DFT results

r²SCAN run on KSeO2F in No. 11 (remark: has imaginary modes) finished: maximum imaginary frequency in the phonon spectrum (given as negative) = -32 cm^-1, highest phonon frequency ω_max = 927 cm^-1, highest LO phonon frequency at Γ = 927 cm^-1
r²SCAN run on Mg3Na4H10 in No. 139 (remark: has imaginary modes) finished: maximum imaginary frequency in the phonon spectrum (given as negative) = -414 cm^-1, highest phonon frequency ω_max = 1641 cm^-1, highest LO phonon frequency at Γ = 1559 cm^-1